First-principles data

Measurements on Si3N4 (phase not stated) find a mean surface energy of 1.8 J/m² (clean powder).
Task: estimate the DFT (LDA) result for the (0001) surface of beta-Si3N4 (P63/m) (5.8 Å film).
Answer: surface energy 3.0 J/m²

Task: estimate the DFT (LDA) result for the (001) surface of BaSnGe2 (Cmcm) (7.8 Å film).
Answer: surface energy 0.7 J/m²